Simulation summary

Q: What does r2SCAN meta-GGA give for Ag5Fe3F14 in R-3m?
A: The bulk modulus K is 70 GPa.

Q: What does r2SCAN+U+rVV10, by a search for non-collinear orders give for MnFe6In4AlO18 in Pnnm?
A: The net magnetic moment (non-collinear calculation) is 3.00 μB per formula unit.

Q: What does r2SCAN+U+rVV10 give for BiFe3O6 in C2/c?
A: The computed band gap Eg is 2.53 eV.

Q: What does r2SCAN+U give for Cu2GeSiO6 in Pmma?
A: The largest local moment is 0.73 Bohr magnetons, the magnetization is 0.00 T and the E(lowest non-FM order) − E(FM) is -13 meV per magnetic atom.